Calculated properties

MnFeCo3Ni3 (P4mm, No. 99), +3.6% biaxial strain in the (001) plane
functional: DFT (PBEsol)
magnetic moment per atom: 1.42 Bohr magnetons per atom

CePt (Cmcm, No. 63), +3.6% uniaxial strain along [100]
functional: r2SCAN meta-GGA
D(E) averaged from about 0.2 eV below to about 0.2 eV above EF: 2.615 states/eV per atom
average electron speed at the Fermi level: 1.580 10⁵ m/s
spin polarization ratio near the Fermi energy: 68.92 %
max. atomic spin moment ms: 0.751 Bohr magnetons

Hf2VB6 (P6/mmm, No. 191)
functional: PET-MAD-S 1.6 (machine-learned potential)
elastic modulus C44: 220.3 GPa
Poisson's ratio νH in the Hill approximation: 0.150
longitudinal wave velocity of the polycrystalline aggregate: 7.316 km s⁻¹
isotropic aggregate VS: 4.694 km s⁻¹
Debye temperature ΘD from the average sound velocity: 730.7 K

ZrTa3 (Fm-3m, No. 225), on the lattice of TiTa3
functional: WC
D(E) averaged from about 0.2 eV below to about 0.2 eV above EF: 1.454 states/eV per atom
average electron speed at the Fermi level: 5.065 10⁵ m/s

Cu2HfP2 (P-3m1, No. 164), -1.5% biaxial strain in the (0001) plane, other dimensions held
functional: r2SCAN meta-GGA
D(E) averaged from about 0.2 eV below to about 0.2 eV above EF: 0.112 states/eV per atom
strain energy: 7.636 meV/atom
half-trace of the in-plane stress tensor (compression negative): -5.510 GPa

Ca2ZnO3 (P-3m1)
functional: rigid-ion Morse (force field)
V/N: 12.1 Å³/atom

ZrFeZn5 (P4/mmm, No. 123)
functional: PET-OMat-S (machine-learned potential)
heat of formation: -0.07 eV per atom

AgPS (Pnma, No. 62), at 0.5 GPa
functional: HSE06 hybrid DFT
distance from P to its farthest first-shell neighbor: 2.436 angstrom
volume change: -0.855 %

C10H4Bi2S2 (P21/c, No. 14)
functional: rVV10
heat of formation: 0.32 eV per atom

Sc2V2SiGe (I4mm, No. 107)
functional: DFT (PBEsol)
V/N: 16.4 Å³/atom

SrPb2SnTe4 (P4/mmm), +2.25% shear strain between [110] and [001]
functional: DFT (PBEsol)
directional harmonic mean hole mass ⟨1/mh*⟩⁻¹: 0.136 m_e
strain energy: 0.635 meV/atom
shear stress component: 0.267 GPa

HgGaAlSe3Te (P1, No. 1)
functional: r2SCAN meta-GGA
V/N: 27.9 Å³/atom